formula, case, functional, remark, net spin magnetization summed over all Mo sites [electrons], net spin magnetization summed over all Si sites [electrons]
Si, "interstitial molybdenum atom (Mo_i), charge state +1, total spin 1/2, approximate point group C3v", PBEsol on HSE06 geometries, sensitive to the k-mesh, 0.12, 0.88